Computed values

Formula	Case	Method	Remark	Initial-state contribution to the Mo 3d core-level shift relative to the same atom without the defect [eV]	Final-state term of ΔEB(Mo 3d) relative to the same atom in the defect-free model [eV]
amorphous SiO2 on monolayer MoS2	Mo atom (bonded to 5 S at 2.35 to 2.39 Å; 4.1 Å from the defect's centre; 3.0 Å into the monolayer MoS2 from the other interface) at an S vacancy with added 2 F (charge -1; spin moment 1 μB; 0.7 Å into the monolayer MoS2 from the interface) in a stack	PBEsol ΔSCF on HSE06+D3(BJ) geometries	atoms' shifts narrowly missed their lab check; one small model of the interface; includes a wider rearrangement of the stack; atoms move off their sites	-0.73	0.02